Crystal, Symmetry, System, Method, DFT-LDA atomic volume [Å^3/atom], E_f (LDA) [eV atom⁻¹]
Be2B6O11, P-1, compare: mixture, LDA, 6.94, -2.817
OsReTa2, "Fm-3m, no. 225", compare: elements, LDA, 15.52, -0.319